α-Bi$_{2}$Se$_{3}$, N$_\text{i}$ center by DD-RSH-CAM → distance between N and its nearest neighbor Se in the +3 charge state 1.66 Å, distance between N and its nearest neighbor Se in the +2 charge state 1.72 Å, distance between N and its nearest neighbor Se in the -1 charge state 1.86 Å